First-principles data

F/a-HfO$_2$ at 6.7 F atoms nm⁻², F atom (bonded to H, and to Hf of the surface; donating an H bond to F) of intact adsorbed HF, surface coverage 0.84 nm⁻² by PBEsol ΔSCF on r2SCAN+rVV10 geometries (remark: its lab check passed, but had no case like this; one small patch, and a learned potential made the glass; the surface is metastable, as it has a lower form; at best metastable, as a reacted form is lower; a bond of the surface opens) -> core-level F 1s binding energy (from the vacuum level of the adsorbate-free surface, calibrated to one measured line) 692.78 eV